First-principles data

Crystal & Space group & Functional & Result \\
\hline
Ba$_{4}$Sn$_{2}$O & P2$_{1}$/m, monoclinic & r2SCAN meta-GGA & mean Bader basin volume (Ba) 34.4 Å³; mean Bader basin volume (Sn) 59.9 Å³; mean Bader basin volume (O) 18.4 Å³ \\
Ca3Y3Si4 & Amm2 & r2SCAN meta-GGA & mean Bader basin volume (Ca) 15.2 Å³; mean Bader basin volume (Y) 20.5 Å³; mean Bader basin volume (Si) 33.2 Å³ \\
Ba$_{2}$Cu$_{2}$AlF$_{12}$ & P-1, triclinic & r2SCAN meta-GGA & mean Bader basin volume (Ba) 23.2 Å³; mean Bader basin volume (Cu) 7.6 Å³; mean Bader basin volume (Al) 3.0 Å³; mean Bader basin volume (F) 12.9 Å³ \\
Cr$_{2}$BeB$_{2}$ & P4/mbm, tetragonal & r2SCAN meta-GGA & mean Bader basin volume (Cr) 9.3 Å³; mean Bader basin volume (Be) 2.2 Å³; mean Bader basin volume (B) 10.2 Å³ \\
Cs2NpO2(SO4)2 & P21/c & r2SCAN+U & mean Bader basin volume (Cs) 37.4 Å³; mean Bader basin volume (Np) 14.3 Å³; mean Bader basin volume (S) 3.6 Å³; mean Bader basin volume (O) 17.2 Å³ \\
post-perovskite sodium nickel fluoride & - & r2SCAN+U & mean Bader basin volume (Na) 7.7 Å³; mean Bader basin volume (Ni) 8.7 Å³; mean Bader basin volume (F) 12.9 Å³ \\
SrB$_{2}$TeO$_{6}$ & R-3, rhombohedral & r2SCAN meta-GGA & mean Bader basin volume (Sr) 17.1 Å³; mean Bader basin volume (B) 1.7 Å³; mean Bader basin volume (Te) 13.8 Å³; mean Bader basin volume (O) 15.6 Å³ \\
C16H15N3S2 & P-1 & r2SCAN+rVV10 & mean Bader basin volume (C) 10.5 Å³; mean Bader basin volume (H) 6.4 Å³; mean Bader basin volume (N) 14.2 Å³; mean Bader basin volume (S) 26.9 Å³ \\
La$_{5}$As$_{2}$O$_{10}$Cl & C2/m, monoclinic & r2SCAN meta-GGA & mean Bader basin volume (La) 19.1 Å³; mean Bader basin volume (As) 15.3 Å³; mean Bader basin volume (O) 14.7 Å³; mean Bader basin volume (Cl) 29.8 Å³ \\
PbS$_{2}$O$_{3}$ & Pbca, orthorhombic & r2SCAN+rVV10 & mean Bader basin volume (Pb) 21.7 Å³; mean Bader basin volume (S) 15.9 Å³; mean Bader basin volume (O) 15.0 Å³ \\
HfCo$_{2}$B$_{2}$ & I4/mmm, tetragonal & r2SCAN meta-GGA & mean Bader basin volume (Hf) 11.4 Å³; mean Bader basin volume (Co) 10.4 Å³; mean Bader basin volume (B) 8.9 Å³ \\
Ca$_{2}$RhIr$_{3}$Ga$_{4}$ & P-4m2, tetragonal & r2SCAN meta-GGA & mean Bader basin volume (Ca) 13.3 Å³; mean Bader basin volume (Rh) 20.3 Å³; mean Bader basin volume (Ir) 26.0 Å³; mean Bader basin volume (Ga) 14.1 Å³ \\
K$_{6}$AlSb$_{3}$ & P2$_{1}$/m, monoclinic & r2SCAN+rVV10 & mean Bader basin volume (K) 24.7 Å³; mean Bader basin volume (Al) 16.0 Å³; mean Bader basin volume (Sb) 65.3 Å³ \\
SrMg$_{3}$Pt$_{2}$ & C2/m, monoclinic & r2SCAN meta-GGA & mean Bader basin volume (Sr) 19.9 Å³; mean Bader basin volume (Mg) 7.3 Å³; mean Bader basin volume (Pt) 43.9 Å³ \\
K$_{2}$Ca$_{2}$NpO$_{6}$ & C2/m, monoclinic & r2SCAN+U & mean Bader basin volume (K) 20.2 Å³; mean Bader basin volume (Ca) 12.1 Å³; mean Bader basin volume (Np) 14.3 Å³; mean Bader basin volume (O) 17.3 Å³ \\
TlPbPuBr$_{6}$ & P-31c, trigonal & r2SCAN+U & mean Bader basin volume (Tl) 34.9 Å³; mean Bader basin volume (Pb) 25.7 Å³; mean Bader basin volume (Pu) 21.7 Å³; mean Bader basin volume (Br) 43.3 Å³ \\
Sn$_{3}$Bi$_{8}$ & P-1, triclinic & r2SCAN+rVV10 & mean Bader basin volume (Sn) 28.3 Å³; mean Bader basin volume (Bi) 32.9 Å³ \\
Sr$_{6}$Ge$_{5}$N$_{2}$ & Pmmn, orthorhombic & r2SCAN meta-GGA & mean Bader basin volume (Sr) 20.7 Å³; mean Bader basin volume (Ge) 33.1 Å³; mean Bader basin volume (N) 20.0 Å³ \\
Y$_{2}$FeIr$_{4}$Ge$_{3}$ & P-4m2, tetragonal & r2SCAN meta-GGA & mean Bader basin volume (Y) 14.9 Å³; mean Bader basin volume (Fe) 12.0 Å³; mean Bader basin volume (Ir) 22.5 Å³; mean Bader basin volume (Ge) 14.4 Å³ \\
Cu2MnGaSe4 & I-4 & r2SCAN meta-GGA & mean Bader basin volume (Cu) 14.9 Å³; mean Bader basin volume (Mn) 14.7 Å³; mean Bader basin volume (Ga) 14.7 Å³; mean Bader basin volume (Se) 29.3 Å³ \\
AuCrGeSe3 & Cmcm & r2SCAN meta-GGA & mean Bader basin volume (Au) 24.1 Å³; mean Bader basin volume (Cr) 11.1 Å³; mean Bader basin volume (Ge) 16.9 Å³; mean Bader basin volume (Se) 25.8 Å³ \\
Ba2AgHfSe5 & Cmc21 & r2SCAN+rVV10 & mean Bader basin volume (Ag) 22.1 Å³; mean Bader basin volume (Ba) 26.3 Å³; mean Bader basin volume (Hf) 13.8 Å³; mean Bader basin volume (Se) 32.3 Å³ \\
tantalum(V) nitride & Cmcm, orthorhombic & r2SCAN meta-GGA & mean Bader basin volume (Ta) 10.0 Å³; mean Bader basin volume (N) 14.4 Å³ \\
Sc$_{2}$IrGa$_{8}$ & P4/mmm, tetragonal & r2SCAN meta-GGA & mean Bader basin volume (Sc) 11.3 Å³; mean Bader basin volume (Ir) 22.1 Å³; mean Bader basin volume (Ga) 17.7 Å³ \\